Hf2Ni2GaBi in No. 43
functional: DFT (PBEsol)
lattice parameter along the a axis: 8.492 angstrom
b lattice parameter: 8.506 angstrom
c: 11.95 angstrom